Computed values

- fluorine-doped silicate glass (SiOF) with 7 at% F (Si<sub>36</sub>F<sub>8</sub>O<sub>68</sub> supercell), reaction Si-F + NH3 → Si-NH2 + HF of one molecule with one Si-F bond, mean value for 3 representative bonds: r²SCAN on r²SCAN+rVV10 geometries (remark: barely checked against measurements; the glass is a bond-switching model; probably about 0.2 eV too low, to judge by coupled cluster on molecules) transition-state energy (relative to the free gas and the empty glass) 1.06 eV, activation barrier (from the molecule's lowest state beside the bond) 1.31 eV